First-principles data

BaMgSiS4 [P21/m], neutral Mg vacancy, 28-atom cell, from the pure elements by SevenNet-0 (machine-learned potential) -> defect formation energy 3.36 eV
La2Sc2Bi2P [I4/mmm], neutral La vacancy, 35-atom cell, from the pure elements by DFT (PBEsol) -> defect formation energy 2.16 eV
ordered Mg0.5Zn0.5S [I-42d, no. 122], Mg_Zn⁰ center, 32-atom supercell, referenced to the pure elements by PET-OMat-S (machine-learned potential) -> defect formation energy -1.18 eV
Cu2MnGeS4 [Pmn21], neutral H interstitial, 32-atom cell, from the pure elements by MS1 (remark: doubtful: it includes the strain energy of another functional's geometry) -> defect formation energy 0.87 eV
Zr3N4 [R-3m, no. 166], V_Zr⁰ center (6-fold site), 28-atom cell, N-rich growth conditions by DFT (PBEsol) (remark: doubtful) -> defect formation energy 6.43 eV
AgAlSe2 [R-3m, no. 166], V_Se⁰ center, 28-atom supercell, referenced to the pure elements by DFT (PBEsol) (remark: doubtful: a reported test of magnetic order or of stability may not show what is said of it) -> defect formation energy 2.23 eV
Ba4BiP [P4/mmm, no. 123], V_Ba⁰ center, 24-atom supercell, referenced to the pure elements by r2SCAN meta-GGA -> defect formation energy 0.71 eV
Ge2Si2C [Cm, no. 8], V_C⁰ center (site 1 of 2), 50-atom supercell, referenced to the pure elements by SevenNet-0 (machine-learned potential) -> defect formation energy -0.14 eV
YBiO2F2 [P-4m2], neutral Y-on-Bi antisite, 24-atom cell, from the pure elements by vdW-DF2 (remark: doubtful: it includes the strain energy of another functional's geometry) -> defect formation energy -7.09 eV
YRh3Cu2 [P6/mmm, no. 191], Cu_Rh⁰ center, 36-atom supercell, referenced to the pure elements by DFT (PBEsol) -> defect formation energy -0.17 eV
RbLiHgF6 [P312, no. 149], Li_i⁰ center, 27-atom supercell, referenced to the pure elements by MS-B86bl (remark: doubtful: it includes the strain energy of another functional's geometry) -> defect formation energy -5.76 eV
Au2Ni3Sn2 [R-3m, no. 166], Ni_Au⁰ center, 28-atom supercell, referenced to the pure elements by DFT (PBEsol) -> defect formation energy 0.36 eV
HfPd5Zn [P4/mmm], neutral Zn-on-Hf antisite, 28-atom cell, from the pure elements by PET-MAD-S 1.6 (machine-learned potential) -> defect formation energy 2.40 eV
Ga4Al3As7 [C2, no. 5], V_Al⁰ center (site 2 of 2), 56-atom supercell, referenced to the pure elements by PET-OMat-S+D3(BJ) (machine-learned potential) -> defect formation energy 3.20 eV
MgAg6Al [P4/mmm, no. 123], V_Ag⁰ center (site 1 of 2), 32-atom supercell, referenced to the pure elements by r2SCAN+D3(BJ)-ATM -> defect formation energy 0.92 eV
Ca3Mg7Zn2 [C2/m, no. 12], H_i⁰ center, 36-atom supercell, referenced to the pure elements by DFT-LDA (remark: doubtful: it includes the strain energy of another functional's geometry) -> defect formation energy -0.53 eV